1. Mg-Si co-doped h-BN-like GaN (16.7% Mg, 16.7% Si of cation sites), constrained to be planar, in-plane cell vectors of the wurtzite phase's (0001) plane scaled by 0% biaxial strain, one special quasi-random Ga32Mg8Si8N48 cell: r²SCAN+rVV10 effective coordination number (ECN) of Ga 3.2, average bond length of Ga 1.856 Å, effective coordination number (ECN) of Mg 3.7, average bond length of Mg 1.980 Å, effective coordination number (ECN) of Si 3.4, average bond length of Si 1.724 Å
2. Sr-Ge co-doped h-BN-like GaN (4.17% Sr, 4.17% Ge of cation sites), constrained to be planar, fully relaxed, single Ga44Sr2Ge2N48 SQS: r²SCAN+rVV10 effective coordination number (ECN) of Ga 3.6, average bond length of Ga 1.947 Å, effective coordination number (ECN) of Sr 4.6, average bond length of Sr 2.340 Å, effective coordination number (ECN) of Ge 4.5, average bond length of Ge 1.952 Å
3. zinc blende GaN with Mg on 4.17% of the cation sites and Ta on 2.08% of the cation sites, stress-free, one quasi-random Ga45Mg2TaN48 cell: r²SCAN+rVV10 effective coordination number (ECN) of Ga 4.0, average bond length of Ga 1.945 Å, effective coordination number (ECN) of Ta 4.0, average bond length of Ta 1.944 Å, effective coordination number (ECN) of Mg 4.0, average bond length of Mg 2.033 Å
4. layered hexagonal GaN (flatness imposed) with an As content of 2.08% on the anion sublattice, relaxed lattice, Ga48N47As simulation cell: r²SCAN+rVV10 effective coordination number (ECN) of Ga 3.4, average bond length of Ga 1.930 Å, effective coordination number (ECN) of N 3.4, average bond length of N 1.930 Å, effective coordination number (ECN) of As 4.2, average bond length of As 2.292 Å